Calculated properties

HISS run on AcCsTeSe [R3m], [11-20] axis strained by +1%, remaining dimensions unchanged finished: calculated smallest direct gap = 3.318 eV
DD-PBE0 run on ZnAl2O4 spinel [Fd-3m], -1.5% biaxial strain in the (001) plane, other dimensions held finished: calculated smallest direct gap = 7.431 eV
HISS run on PtRuO4 [Cmmm], +2.4% isotropic strain within the (001) plane (remark: doubtful: the run may have ended in a false, metastable or unconverged electronic or spin state) finished: calculated smallest direct gap = 0.872 eV
Hartree-Fock run on Sn3O2I2 [C2/m] finished: calculated smallest direct gap = 6.273 eV